Computed values

Compound  Symmetry  Method  DD-r²SCANH E<sub>g</sub>(min. direct) − E<sub>g</sub>(fundamental) [eV]
Lu<sub>2</sub>PbCaO<sub>5</sub>  #63  DD-r2SCANH with spin-orbit coupling  0.00